Computed values

| formula | space group | theory | result |
|---|---|---|---|
| As4Sr | No. 92 | r²SCAN+rVV10 | hole mass (in the ab plane) 1.7 m_e; hole mass (along c) 2.4 m_e |
| Cl8Ga2InK | No. 164 | r²SCAN+rVV10 | hole mass (in the ab plane) 4.5 m_e; hole mass (along c) 9.7 m_e |
| FK5La4O16Si4 | No. 82 | r²SCAN | hole mass (in the ab plane) 20 m_e; hole mass (along c) 5.7 m_e |
| B2MgO6Ra2 | No. 166 | r²SCAN | hole mass (in the ab plane) 1.9 m_e; hole mass (along c) 11 m_e |
| C8H22Br2Si3 | No. 15 | r²SCAN+rVV10 | hole mass (at 16° from the normal to the bc plane) 2.7 m_e; hole mass (at 16° from c) 41 m_e; hole mass (along b) 46 m_e |
| PbCdF4 | P4/mmm | r²SCAN | hole mass (in the ab plane) 3.6 m_e; hole mass (along c) 1.6 m_e |
| PaPu3Rb3S8 | No. 166 | r²SCAN+rVV10 | hole mass (in the ab plane) 17 m_e; hole mass (along c) 46 m_e |
| KGaMo2O8 | C2/c | r²SCAN | hole mass (along b) 7.4 m_e; hole mass (at 14° from the normal to the ab plane) 11 m_e; hole mass (at 14° from a) 39 m_e |
| Ba2PdIrO6 | I4/m | r²SCAN | hole mass (in the ab plane) 1.7 m_e; hole mass (along c) 5.5 m_e |
| LaNpO6Sr | No. 163 | r²SCAN | hole mass (in the ab plane) 9.8 m_e; hole mass (along c) 1.5 m_e |
| Ba2In2O6Sr | No. 139 | r²SCAN | hole mass (in the ab plane) 0.66 m_e |
| Mn2IrS4 | P4122 | r²SCAN | hole mass (in the ab plane) 6.2 m_e; hole mass (along c) 4.0 m_e |
| K2MoO3(SeO3) | P21/c | r²SCAN | hole mass (at 15° from c) 4.2 m_e; hole mass (along b) 12 m_e; hole mass (at 15° from the normal to the bc plane) 19 m_e |
| Ag2O8P2V | No. 14 | r²SCAN+U | hole mass (at 2° from c) 2.9 m_e; hole mass (at 2° from the normal to the bc plane) 27 m_e |
| C6H8ClN3O5 | No. 2 | r²SCAN+rVV10 | hole mass (along a) 4.7 m_e |
| AgTiF6 | P-1 | r²SCAN | hole mass (at 42° from the normal to the ac plane) 4.5 m_e; hole mass (at 27° from the normal to the ab plane) 16 m_e; hole mass (at 23° from a) 23 m_e |
| EuO6Rb3Sb2 | No. 164 | r²SCAN | hole mass (in the ab plane) 3.7 m_e; hole mass (along c) 6.5 m_e |
| Rb3Sr2UTe6 | C2/m | r²SCAN+rVV10 | hole mass (at 6° from the normal to the bc plane) 2.7 m_e; hole mass (along b) 3.1 m_e; hole mass (at 6° from c) 12 m_e |
| NaIn3Cr2Cl9 | C2/m | r²SCAN+U+rVV10 | hole mass (along [10−1]) 0.59 m_e; hole mass (along b) 4.2 m_e; hole mass (at 20° from [101]) 5.0 m_e |
| K4NiPd3O8 | C2/m | r²SCAN+U | hole mass (at 11° from the normal to the bc plane) 0.94 m_e; hole mass (along b) 3.6 m_e; hole mass (at 11° from c) 4.9 m_e |
| C2HO2Cl3 | P21/c | r²SCAN+rVV10 | hole mass (at 16° from the normal to the ab plane) 7.2 m_e; hole mass (along b) 10 m_e; hole mass (at 16° from a) 17 m_e |
| Fe3H6NaO14S2 | No. 5 | r²SCAN+U | hole mass (along b) 3.4 m_e; hole mass (at 20° from the normal to the ab plane) 7.5 m_e |
| lammerite (As2Cu3O8) | No. 14 | r²SCAN | hole mass (at 2° from the normal to the ab plane) 6.0 m_e; hole mass (at 2° from a) 10 m_e |
| Cs2TlCd2Cl7 | I4/mmm | r²SCAN+rVV10 | hole mass (in the ab plane) 1.3 m_e |